Calculated properties

| Crystal | Space group | Method | Remark | Magnetization M [Bohr magnetons per atom] |
|---|---|---|---|---|
| MgNiFeRuO6 | R3 | r2SCAN+U | - | 0.60 |
| LaFeSnO5 | C2/m | r2SCAN+U+rVV10 | - | 0.00 |
| Ag2CoGe2Te5 | Pca21 | r2SCAN+rVV10 | the magnetic order is undecided | 0.10 |
| BiSe6Si2 | P-1 | r2SCAN+rVV10 | - | 0.00 |
| Al2FePd | Fm-3m | DFT-r2SCAN | - | 0.00 |
| BiSSb | C2/m | r2SCAN+rVV10 | - | 0.00 |
| ThFe3Ni2 | P6/mmm | DFT-r2SCAN | - | 1.35 |
| Cu2NiZr | Cm | DFT-r2SCAN | - | 0.00 |
| Al2FKO6Sb2 | R32 | DFT-r2SCAN | - | 0.00 |
| O5Sr2Te | P212121 | DFT-r2SCAN | - | 0.00 |
| HfN3SnY | P4/nmm | r2SCAN+rVV10 | - | 0.00 |
| Al2SnO5 | P2/m | DFT-r2SCAN | - | 0.00 |